DFT results

O_i in a-InGaZnO4, at a site where it rests at charge 0 as a peroxide ion, with O bonded to Ga at 2.00 Å, Zn at 2.28 Å, and O bonded to Ga at 1.93 Å, Zn at 2.14 Å, In at 2.43 Å, Fermi level at the conduction band minimum, against ½O2 / r²SCAN (remark: a learned potential made the glass; not checked against measurements, and a related check on crystals missed; one site in one model) / formation energy at charge -2: -1.11 eV
bare wurtzite ZnO(10-10), ordered monolayer of the phosphonic acid C12H11O3P (R-PO(OH)2 → RPO3H* + H*, R = biphenyl-4-yl, H* on a surface anion), 2.98 molecules per nm², 1 per cell / rev-vdW-DF2 (remark: this kind of calculation missed its lab check; such changes were mostly too negative) / work function shift ΔΦ on coating (vacuum-level step, excluding band bending): -0.55 eV
rhombohedral LaAlO3 in R-3c, N on O's site next to Si on Al's site, charge 0, atom: Si with 1 N at 1.79 Å and 5 O at 1.84 to 1.86 Å, part of the defect / r²SCAN / ground-state q_Bader(Si): 3.19 e
zirconium at the coincidence-lattice interface of rhodium (111) with the oxygen-terminated (0001) face of α-quartz SiO2, one solute atom per 0.81 nm², matched at 13:4 surface cells, rotated by 13.9°, SiO2 strained by -1.5% and -1.5% / RPBE (remark: not checked against measurements; an idealized interface, with no sites tried inside the SiO2) / solute segregation energy to the lowest-energy site from a substitutional site in bulk Rh (negative if bound): -3.45 eV